{"formula": "Σ = 13 (510)[001] symmetrical tilt grain boundary decorated with cobalt in face-centred cubic Cu", "case": "1.02 at/nm² of solute", "xc": "r²SCAN", "remark": "this method missed its lab check; the functionals disagree on the sign", "strongest-binding-site segregation energy, relative to the most stable site in bulk Cu (negative if bound) [eV]": -0.12}